## Ag3AuIn2Ga2Te8 [P-4]
derived from AMSET without the carriers' screening of phonons (r2SCAN's bands fitted to HSE06's, with spin-orbit coupling), and from the phonons' Boltzmann equation (r2SCAN+rVV10) results
peak p-type ZT at 900 K with the lattice thermal conductivity scaled from 300 K: 3.50

## AgCuMgGeTe4 [I-4], temperature: 300
derived from AMSET without the carriers' screening of phonons (r2SCAN's bands fitted to HSE06's, with spin-orbit coupling), and from the phonons' Boltzmann equation (r2SCAN) results
peak p-type ZT at 900 K with the lattice thermal conductivity scaled from 300 K: 1.90